First-principles data

With r2SCAN+rVV10, we obtain for the band of the symmetric N-H stretch of weakly hydrogen-bonded NH2 bonded to Si (4 modes per cell) at the reacting site before the step N-H* + HfCl4 → N-HfCl3* + HCl on (0001)-oriented β-Si$_3$N$_4$ with 6.0 NH$_2$ and 6.0 NH surface species per nm² (cell area 1.5 nm²) (remark: such values missed their lab check in r2SCAN+rVV10; rough for a hydrogen-bonded group) a fundamental frequency in the Morse oscillator model of 3340 cm⁻¹.